r2SCAN on HSE06 geometries predicts that an Al–Sn defect pair (Al_Si–Sn_Si) in α-quartz SiO2 [P3221, No. 154] (q = +1, S = 1, approximate C1 symmetry) (remark: HSE06, which gave the structure, may spread the hole too far) has a spin population summed over all Al atoms of -0.02 electrons, a spin population summed over all O atoms of 2.06 electrons, a spin population summed over all Si atoms of -0.03 electrons and a spin population summed over all Sn atoms of -0.01 electrons.

DD-PBE0 on HSE06 geometries predicts that a C–Cl defect pair (C_O–Cl_O) in α-Al2O3 [R-3c, No. 167] (0 charge state, S = 1/2, symmetry close to C1) has a spin population summed over all Al atoms of 0.10 electrons, a spin population summed over all C atoms of 0.74 electrons, a spin population summed over all Cl atoms of 0.06 electrons and a spin population summed over all O atoms of 0.11 electrons.

r2SCAN on HSE06 geometries predicts that a Ge–N defect pair (Ge_Al–N_i) in wurtzite AlN [P63mc, No. 186] (spin-1/2 center with charge +1, near-Cs symmetry) has a spin population summed over all Al atoms of 0.06 electrons, a spin population summed over all Ge atoms of -0.01 electrons and a spin population summed over all N atoms of 0.94 electrons.

DD-PBE0 on HSE06 geometries predicts that an Al–Cl defect pair (Al_Si–Cl_C) in 4H-SiC (4H, charge +1, S = 1/2, hexagonal C and Si sites, approx. Cs symmetry) has a spin population summed over all Al atoms of 0.00 electrons, a spin population summed over all C atoms of 0.27 electrons, a spin population summed over all Cl atoms of 0.02 electrons and a spin population summed over all Si atoms of 0.71 electrons.

DD-PBE0 on HSE06 geometries gives an Al–Mg defect pair (Al_Ga–Mg_Ga) in beta-Ga2O3 [C2/m, No. 12] (charge +1, spin 1, on the Ga site with 6 O at a mean 2.00 Å and the Ga site with 6 O at a mean 2.00 Å, about C1 symmetry) a spin population summed over all Al atoms of -0.01 electrons, a spin population summed over all Ga atoms of -0.02 electrons, a spin population summed over all Mg atoms of -0.01 electrons and a spin population summed over all O atoms of 2.04 electrons.

PBEsol on HSE06 geometries predicts that an Al–Al defect pair (Al_La–Al_La) in hexagonal La2O3 (+1 charge state, S = 1/2, symmetry close to C1) has a spin population summed over all Al atoms of 0.00 electrons, a spin population summed over all La atoms of -0.01 electrons and a spin population summed over all O atoms of 1.01 electrons.

r2SCAN on HSE06 geometries predicts that an Al–H defect pair (Al_Hf–H_i) in ZrHfO4 [Pc, No. 7] (ferroelectric orthorhombic phase with alternating (001) planes of Hf and Zr, q = -1, S = 1/2, near-C1 symmetry) (remark: this charge is never the stable one) has a spin population summed over all Al atoms of 0.00 electrons, a spin population summed over all H atoms of 0.00 electrons, a spin population summed over all Hf atoms of 0.12 electrons, a spin population summed over all O atoms of 0.29 electrons and a spin population summed over all Zr atoms of 0.59 electrons.